## trigonal ordered Mg₀.₅Cd₀.₅Se (space group P3m1, trigonal), neutral Va_Mg defect, 36-atom cell
PBE results
remark: doubtful: the moment doesn't fit the electron count, so bands are partly filled on this k-mesh
net spin moment of the cell: 1.5 μB
largest spin moment on one atom: 0.176 μB

## tetragonal ordered GaAs₀.₅P₀.₅ (space group P4̄m2, tetragonal), neutral Va_Ga defect (next to 4 P), 32-atom cell
PBE results
remark: doubtful
net spin moment of the cell: 0.141 μB
largest spin moment on one atom: 0.013 μB

## NaSi2N3 (space group Cm), neutral N vacancy (5-fold site), 36-atom cell
r²SCAN results
net spin moment of the cell: 1 μB
largest spin moment on one atom: 0.184 μB

## trigonal GaIn₃S₂Se₂ (space group P3m1, trigonal), Ge_In defect (next to 1 Ga and 3 S), 16.7% Ge
PBE+D3(BJ) results
remark: doubtful
net spin moment of the cell: 0.260 μB
largest spin moment on one atom: 0.054 μB

## hexagonal ordered W₀.₅Mo₀.₅O₂ (space group P6̄m2, hexagonal), Cl_O defect (next to 3 W), 6.25% Cl
PBE results
remark: doubtful: the moment doesn't fit the electron count, so bands are partly filled on this k-mesh
net spin moment of the cell: 0.748 μB
largest spin moment on one atom: 0.199 μB

## Zn4SeS3 (space group P-43m), Ga substituting for Zn, 1 in 16
LDA results
remark: doubtful
net spin moment of the cell: 0.924 μB

## Y2ScAlN4 (space group P2/m), neutral Al vacancy, 32-atom cell
PBE results
remark: doubtful: the moment doesn't fit the electron count, so bands are partly filled on this k-mesh
net spin moment of the cell: 2.245 μB
largest spin moment on one atom: 0.303 μB

## gahnite (Al₂O₄Zn), neutral Va_Zn defect, 28-atom cell
r²SCAN results
net spin moment of the cell: 2 μB
largest spin moment on one atom: 0.407 μB

## monoclinic Al₄AsP₂Sb (space group Pm, monoclinic), Se_As defect, 1 in 4
r²SCAN results
remark: doubtful
net spin moment of the cell: 0.167 μB
largest spin moment on one atom: 0.020 μB

## rhombohedral GaInO₆Sc₂ (space group R3, rhombohedral), neutral Va_Sc defect (site 1 of 2), 40-atom cell
PBEsol results
net spin moment of the cell: 3 μB
largest spin moment on one atom: 0.402 μB

## monoclinic GeSi₁₁ (space group C2, monoclinic), neutral Hᵢ defect, 36-atom cell
r²SCAN results
remark: doubtful
net spin moment of the cell: 0.047 μB
largest spin moment on one atom: 0.007 μB

## rhombohedral BiFeO₃ (space group R3c, rhombohedral), Co_Fe defect, 1 in 6
PBE results
net spin moment of the cell: 1 μB
largest spin moment on one atom: 3.696 μB

## monoclinic BrCl₅Na₆ (space group C2/m, monoclinic), neutral Va_Na defect (next to 1 Br and 5 Cl), 36-atom cell
r²SCAN+D4 results
net spin moment of the cell: 1 μB
largest spin moment on one atom: 0.250 μB

## trigonal BaO₉Sr₂Ti₃ (space group P3̄m1, trigonal), Cl_O defect (site 2 of 2), 1 in 18
PBE results
remark: doubtful
net spin moment of the cell: 0.111 μB
largest spin moment on one atom: 0.026 μB

## trigonal ordered SnS₁.₂₅Se₀.₇₅ (space group P3m1, trigonal), Ta_Sn defect (site 2 of 4), 25% Ta
LDA results
remark: doubtful
net spin moment of the cell: 0.088 μB
largest spin moment on one atom: 0.037 μB

## Ti3NiO6 (space group R3), Mg substituting for Ti (site 3 of 3), 1 in 12
LDA results
net spin moment of the cell: 2 μB
largest spin moment on one atom: 0.928 μB

## monoclinic AsF₆Sb (space group Pm, monoclinic), Ge_As defect, 1 in 4
PBE+D3 results
net spin moment of the cell: 1 μB
largest spin moment on one atom: 0.477 μB

## ferroelectric LiO₃Ta (space group R3c, rhombohedral), neutral Liᵢ defect, 40-atom cell
PBEsol results
remark: doubtful
net spin moment of the cell: 0.086 μB
largest spin moment on one atom: 0.018 μB

## W2Mo2SSe7 (space group Cm), V substituting for Mo (site 2 of 2), 25% V
PBE+D3(BJ) results
remark: doubtful: the moment doesn't fit the electron count, so bands are partly filled on this k-mesh
net spin moment of the cell: 0.688 μB
largest spin moment on one atom: 0.242 μB

## orthorhombic O₄SiTi (space group Pnc2, orthorhombic), vanadium substitutional on Ti, 1 in 4
AM05+U results
net spin moment of the cell: 0.999 μB
largest spin moment on one atom: 1.029 μB

## monoclinic Ge₂N₄Si (space group Cc, monoclinic), neutral Va_N defect (site 2 of 4), 28-atom cell
revPBE+D3 results
net spin moment of the cell: 1 μB
largest spin moment on one atom: 0.326 μB

## BiSbSeTe₂, Si_Sb defect in a sheet, 1 in 4
LAK results
remark: doubtful
net spin moment of the cell: 1 μB

## InGaZnO4 (space group R3m), neutral In vacancy, 28-atom cell
PBEsol results
net spin moment of the cell: 3.001 μB
largest spin moment on one atom: 0.423 μB

## MoSeTe (space group P-6m2), neutral Mo vacancy (next to 6 Se), 24-atom cell
rev-vdW-DF2 results
remark: doubtful: the moment doesn't fit the electron count, so bands are partly filled on this k-mesh
net spin moment of the cell: 1.476 μB
largest spin moment on one atom: 0.318 μB

## K2GeAs2 (space group Ibam), neutral As vacancy, 30-atom cell
r²SCAN results
net spin moment of the cell: 1 μB
largest spin moment on one atom: 0.083 μB

## triclinic NbO₈Ti₂V (space group P1, triclinic), Co_Ti defect (site 2 of 2), 1 in 6
revPBE results
net spin moment of the cell: 5.007 μB
largest spin moment on one atom: 1.763 μB

## orthorhombic Br₂Cl₃Cs₃IRb₃ (space group Cmm2, orthorhombic), neutral Va_Cl defect (next to 2 Br, 4 Cl, 4 Cs and 4 Rb), 36-atom cell
PBEsol results
net spin moment of the cell: 1 μB
largest spin moment on one atom: 0.019 μB

## orthorhombic Ca₃CdO₄ (space group Cmmm, orthorhombic), P_O defect (next to 5 Ca and 1 Cd), 1 in 16
PBE results
net spin moment of the cell: 1 μB
largest spin moment on one atom: 0.731 μB

## rhombohedral AlGaO₃ (space group R3c, rhombohedral), neutral Va_Al defect, 40-atom cell
r²SCAN+D3(BJ) results
net spin moment of the cell: 3 μB
largest spin moment on one atom: 0.328 μB

## Pb2ZrTiO6 (space group I4mm), Au substituting for Pb, 1 in 8
PBE results
net spin moment of the cell: 1 μB
largest spin moment on one atom: 0.338 μB

## tetragonal FeMnNi₂ (space group P4/mmm, tetragonal), Co_Mn defect, 25% Co
PBE results
net spin moment of the cell: 27.27 μB

## tetragonal ordered W₀.₇₅Mo₀.₂₅O₃ (space group P4mm, tetragonal), neutral Va_W defect (site 3 of 3), 32-atom cell
PBE results
remark: doubtful: the moment doesn't fit the electron count, so bands are partly filled on this k-mesh
net spin moment of the cell: 5.778 μB
largest spin moment on one atom: 1.206 μB